Computed values

1. GaAl3P4 [P-43m], Cu on Al's site, an ordered alloy, with the pure elements as reservoirs: HSE06 (remark: not checked against measurements) ΔH_f (E_F = E_VBM + E_g/2) 2.76 eV, thermodynamically stable charge state at E_F = E_VBM + E_g/2 -1 e, formation energy in the +1 charge state with the Fermi level at the valence band maximum 3.19 eV, formation energy in the 0 charge state with the Fermi level at the valence band maximum 3.24 eV, formation energy in the -1 charge state with the Fermi level at the valence band maximum 3.92 eV, formation energy in the -2 charge state with the Fermi level at the valence band maximum 5.14 eV
2. Bi3SbTe6 [R-3m, rhombohedral], silver at an interstitial site, ordered compound, μ_i set to the pure elements: HSE06 (remark: a lower state may be missing; not checked against measurements) ΔH_f (E_F = E_VBM + E_g/2) 0.22 eV, thermodynamically stable charge state at E_F = E_VBM + E_g/2 1 e, formation energy in the +1 charge state with the Fermi level at the valence band maximum -0.14 eV
3. Aurivillius-phase SrBi2Ta2O9 [Cmc21], Zn on Bi's site, with the pure elements as reservoirs: r2SCAN with HSE06 band edges (remark: not checked against measurements) ΔH_f (E_F = E_VBM + E_g/2) 0.97 eV, thermodynamically stable charge state at E_F = E_VBM + E_g/2 -1 e
4. AlGa3P4 [P-43m, cubic], titanium at an interstitial site, ordered compound, μ_i set to the pure elements: HSE06 (remark: a lower state may be missing; a hybrid suits this metal reservoir poorly; not checked against measurements) ΔH_f (E_F = E_VBM + E_g/2) 1.43 eV, thermodynamically stable charge state at E_F = E_VBM + E_g/2 1 e, formation energy in the +3 charge state with the Fermi level at the valence band maximum -0.65 eV, formation energy in the +2 charge state with the Fermi level at the valence band maximum -0.50 eV, formation energy in the +1 charge state with the Fermi level at the valence band maximum 0.28 eV, formation energy in the 0 charge state with the Fermi level at the valence band maximum 2.39 eV
5. zinc-blende AsIn, nickel at an interstitial site, using elemental reference phases for the atomic chemical potentials: r2SCAN+rVV10 with HSE06 band edges (remark: a lower state may be missing; not checked against measurements) ΔH_f (E_F = E_VBM + E_g/2) 1.30 eV, thermodynamically stable charge state at E_F = E_VBM + E_g/2 1 e
6. ordered inverse spinel O4SnZn2 [P4122, tetragonal], barium on the tin site, using elemental reference phases for the atomic chemical potentials: r2SCAN with HSE06 band edges (remark: not converged with the cell's size; not checked against measurements) ΔH_f (E_F = E_VBM + E_g/2) 3.62 eV, thermodynamically stable charge state at E_F = E_VBM + E_g/2 -1 e
7. Al4Sb3As [P-43m], Pb on Al's site, an ordered alloy, with the pure elements as reservoirs: r2SCAN+rVV10 with HSE06 band edges (remark: not checked against measurements) ΔH_f (E_F = E_VBM + E_g/2) 1.31 eV, thermodynamically stable charge state at E_F = E_VBM + E_g/2 1 e
8. α-As2Te3 [C2/m], interstitial Ni, with the pure elements as reservoirs: r2SCAN+rVV10 with HSE06 band edges (remark: a lower state may be missing; not checked against measurements) ΔH_f (E_F = E_VBM + E_g/2) 0.18 eV, thermodynamically stable charge state at E_F = E_VBM + E_g/2 0.00 e
9. BiSbTe3 [P2/m, monoclinic], arsenic on the antimony site, ordered compound, μ_i set to the pure elements: HSE06 (remark: an unsure finite-size correction; not checked against measurements) ΔH_f (E_F = E_VBM + E_g/2) 0.51 eV, thermodynamically stable charge state at E_F = E_VBM + E_g/2 0.00 e, formation energy in the 0 charge state with the Fermi level at the valence band maximum 0.51 eV
10. Al3N4Y [Cm, monoclinic], cadmium on the yttrium site, ordered compound, μ_i set to the pure elements: rev-vdW-DF2 with HSE06 band edges (remark: not checked against measurements) ΔH_f (E_F = E_VBM + E_g/2) 3.67 eV, thermodynamically stable charge state at E_F = E_VBM + E_g/2 -1 e
11. 2H-MoTe2 [P63/mmc, hexagonal], iron at an interstitial site, using elemental reference phases for the atomic chemical potentials: rev-vdW-DF2 with HSE06 band edges (remark: a lower state may be missing; not checked against measurements) ΔH_f (E_F = E_VBM + E_g/2) 1.14 eV, thermodynamically stable charge state at E_F = E_VBM + E_g/2 1 e
12. zircon-type O4SiZr, titanium on the silicon site, using elemental reference phases for the atomic chemical potentials: rev-vdW-DF2 with HSE06 band edges (remark: not checked against measurements) ΔH_f (E_F = E_VBM + E_g/2) 0.12 eV, thermodynamically stable charge state at E_F = E_VBM + E_g/2 0.00 e
13. MgO2Zn [Pmc21, orthorhombic], chromium on the zinc site, ordered compound, μ_i set to the pure elements: r2SCAN with HSE06 band edges (remark: an unsure finite-size correction; not checked against measurements) ΔH_f (E_F = E_VBM + E_g/2) -0.85 eV, thermodynamically stable charge state at E_F = E_VBM + E_g/2 2 e
14. luzonite Ga3AlAs4 [P-43m], interstitial Na, an ordered alloy, with the pure elements as reservoirs: HSE06 (remark: a lower state may be missing; not checked against measurements) ΔH_f (E_F = E_VBM + E_g/2) 0.84 eV, thermodynamically stable charge state at E_F = E_VBM + E_g/2 1 e, formation energy in the +1 charge state with the Fermi level at the valence band maximum 0.01 eV
15. AlGaSb2 [P-4m2, tetragonal], ruthenium on the gallium site, ordered compound, μ_i set to the pure elements: HSE06 (remark: a hybrid suits this metal reservoir poorly; not checked against measurements) ΔH_f (E_F = E_VBM + E_g/2) 2.16 eV, thermodynamically stable charge state at E_F = E_VBM + E_g/2 0.00 e, formation energy in the +1 charge state with the Fermi level at the valence band maximum 1.76 eV, formation energy in the 0 charge state with the Fermi level at the valence band maximum 2.16 eV, formation energy in the -1 charge state with the Fermi level at the valence band maximum 2.90 eV, formation energy in the -2 charge state with the Fermi level at the valence band maximum 3.95 eV
16. CN4Si2 [Aea2, orthorhombic], chromium on the carbon site, using elemental reference phases for the atomic chemical potentials: rev-vdW-DF2 with HSE06 band edges (remark: not converged with the cell's size; not checked against measurements) ΔH_f (E_F = E_VBM + E_g/2) 2.27 eV, thermodynamically stable charge state at E_F = E_VBM + E_g/2 0.00 e
17. S3SeZn4 [P-43m, cubic], cobalt on the zinc site, ordered compound, μ_i set to the pure elements: HSE06 (remark: a hybrid suits this metal reservoir poorly; not checked against measurements) ΔH_f (E_F = E_VBM + E_g/2) 0.12 eV, thermodynamically stable charge state at E_F = E_VBM + E_g/2 0.00 e, formation energy in the 0 charge state with the Fermi level at the valence band maximum 0.12 eV, formation energy in the -1 charge state with the Fermi level at the valence band maximum 2.93 eV
18. cubic Sc2O3 [Ia-3], Si on O's site, with the pure elements as reservoirs: HSE06 (remark: not checked against measurements) ΔH_f (E_F = E_VBM + E_g/2) 6.09 eV, thermodynamically stable charge state at E_F = E_VBM + E_g/2 4 e, formation energy in the +4 charge state with the Fermi level at the valence band maximum -5.34 eV, formation energy in the +3 charge state with the Fermi level at the valence band maximum -1.59 eV, formation energy in the 0 charge state with the Fermi level at the valence band maximum 9.96 eV, formation energy in the -1 charge state with the Fermi level at the valence band maximum 14.84 eV
19. cubic La2O3 [Ia-3, cubic], boron on the oxygen site, using elemental reference phases for the atomic chemical potentials: HSE06 (remark: an unsure finite-size correction; not checked against measurements) ΔH_f (E_F = E_VBM + E_g/2) 3.00 eV, thermodynamically stable charge state at E_F = E_VBM + E_g/2 5 e, formation energy in the +5 charge state with the Fermi level at the valence band maximum -9.36 eV
20. CdMg3Te4 [P-43m, cubic], tin on the cadmium site, ordered compound, μ_i set to the pure elements: r2SCAN+rVV10 with HSE06 band edges (remark: not checked against measurements) ΔH_f (E_F = E_VBM + E_g/2) 1.52 eV, thermodynamically stable charge state at E_F = E_VBM + E_g/2 0.00 e
21. rutile GeO2 [P42/mnm], Be on Ge's site, with the pure elements as reservoirs: rev-vdW-DF2 with HSE06 band edges (remark: not checked against measurements) ΔH_f (E_F = E_VBM + E_g/2) 1.14 eV, thermodynamically stable charge state at E_F = E_VBM + E_g/2 -2 e
22. MgSe8Zn7 [F-43m, cubic], carbon on the selenium site, ordered alloy, 16e site, 3 Zn + 1 Mg neighbours at a mean 2.47 Å, pure elements as reservoirs: r2SCAN with HSE06 band edges (remark: not checked against measurements) ΔH_f (E_F = E_VBM + E_g/2) 5.45 eV, thermodynamically stable charge state at E_F = E_VBM + E_g/2 -1 e
23. orthorhombic Sb2Se3 [Pnma], interstitial Cu, with the pure elements as reservoirs: rev-vdW-DF2 with HSE06 band edges (remark: a lower state may be missing; not checked against measurements) ΔH_f (E_F = E_VBM + E_g/2) 0.18 eV, thermodynamically stable charge state at E_F = E_VBM + E_g/2 1 e
24. MgAl2O4 spinel [Fd-3m], Ca on Al's site, with the pure elements as reservoirs: HSE06 (remark: a lower state may be missing; not checked against measurements) ΔH_f (E_F = E_VBM + E_g/2) 2.66 eV, thermodynamically stable charge state at E_F = E_VBM + E_g/2 -1 e, formation energy in the +1 charge state with the Fermi level at the valence band maximum 5.09 eV, formation energy in the 0 charge state with the Fermi level at the valence band maximum 5.44 eV, formation energy in the -1 charge state with the Fermi level at the valence band maximum 6.25 eV